Calculated properties

crystal, symmetry, case, method, result
C, Fd-3m, "Ge on C's site next to a vacancy of C, charge +1, spin 1/2, about C2h symmetry, nucleus: C with 4 C at 1.53 to 1.56 Å, 1.53 Å from the atom with the most spin, mean of 2 alike", DD-PBE0 on HSE06 geometries, isotropic ¹³C hyperfine coupling a -7.29 MHz; axial ¹³C hyperfine coupling b (A∥ = a + 2b) 0.79 MHz; net spin on the atom (in its Voronoi cell) 0.000 electrons
4H-SiC, P63mc, "Pd on Si's site, 4H polytype, charge +1, spin 1/2, on the hexagonal site of Si, about C3v symmetry, nucleus: C with 3 Si at 1.86 Å and 1 Pd at 2.09 Å, with the most spin", HSE06 hybrid DFT, isotropic ¹³C hyperfine coupling a 56.7 MHz; axial ¹³C hyperfine coupling b (A∥ = a + 2b) 33.6 MHz; net spin on the atom (in its Voronoi cell) 0.355 electrons; net s spin on the atom (in its PAW sphere) 0.014 electrons; net p spin on the atom (in its PAW sphere) 0.187 electrons